First-principles data

Calculations on Ti(NMe2)4 adsorbed on bare InP(110) (molecular adsorption, coverage 0.68 nm⁻²) with r²SCAN+rVV10 yield a q_ads (Bader, net) of 0.11 e and an adsorbate-induced shift of the vacuum level of -1.26 eV.
With HSE06//r²SCAN+rVV10, we obtain for the reaction O(surface) + 2 HBr(g) → 2 Br(surface) + H2O(g) on initially bare wurtzite ZnO(10-10) with 0.7 O/nm² each replaced by 2 Br (surface unit cell of 1.34 nm²) (remark: not checked against measurements) a mean reaction energy between zero coverage and this coverage of -2.52 eV.
Calculations on a two-atom system of uncharged Ni and Cu in free space (lowest-lying state found, central collision (b = 0), energy in the centre-of-mass frame) with scalar-relativistic PBE0 (remark: not checked against measurements) yield a minimum approach distance at an energy of 1 eV of 1.695 Å, a minimum approach distance at an energy of 3 eV of 1.592 Å, a minimum approach distance at an energy of 10 eV of 1.409 Å, a minimum approach distance at an energy of 30 eV of 1.203 Å, a minimum approach distance at an energy of 100 eV of 0.963 Å and a minimum approach distance at an energy of 300 eV of 0.746 Å.
With B2GP-PLYP-D3(BJ)//ωB97X-D3(BJ), we obtain for the gas-phase dissociative electron attachment e⁻ + YCl2(NCO) → YCl(NCO) + Cl⁻ (remark: not checked against measurements) a thermochemical threshold Eth(0 K) of 1.73 eV.
Calculations on the MgCl2 (top)/H-MoTe2 (bottom) bilayer with antiparallel alignment and AbA AcB stacking (stacking sequence read from the bottom up, capital letters denote anions, lattice-matched by strain) with rev-vdW-DF2 (remark: not checked against measurements; sensitive to the choice of valence shells) yield an E − E(AbA BaC) of 48.80 meV per unit cell and a van der Waals gap (distance between facing atomic planes) of 3.921 Å.
Calculations on antisite silicon on the hafnium sublattice (Si(Hf)) in hafnon (hafnium silicate) (charge -1, spin 1/2, about C1 symmetry, nucleus: O with 2 Si at 1.66 to 1.74 Å and 1 Hf at 2.29 Å, 1.74 Å from the atom with the most spin) with HSE06 hybrid DFT yield a l = 1 component of the spin population in the atom's PAW sphere of 0.034 electrons.
Calculations on the reaction HfCl4 → HfCl3* + Cl* at a full inhibitor layer of HCOOH (bound by HCOOH → CHO2* + ½ H2; 7.4 per nm²) on clean W(110) surface (1.48 nm² supercell, gas pressure 10 Pa) with transition-state theory on rev-vdW-DF2//r²SCAN+rVV10 (remark: not checked against measurements; the inhibitors move aside, over an unknown barrier; the product can fall back, so it assumes a further step that takes 1 s; with estimated vibrations) yield a log10 of the net turnover frequency in s⁻¹ at 150 °C, neglecting competing reactions of -7.2, a log10 of the net turnover frequency in s⁻¹ at 250 °C, neglecting competing reactions of -6.8 and a log10 of the net turnover frequency in s⁻¹ at 350 °C, neglecting competing reactions of -7.9.
Calculations on solid Al(C9H11F6N2O)(Me)2 (C9H11F6N2O has SMILES CN(C)CCN=C(C=C([O-])C(F)(F)F)C(F)(F)F) (molecular crystal, SG P21/c, 4 f.u./primitive cell, hypothetical packing from the In analog, disordered structure modeled as ordered) with rev-vdW-DF2 (remark: this method missed its lab check on differences between like compounds) yield a ZPE correction to the sublimation energy of -4.6 kJ/mol.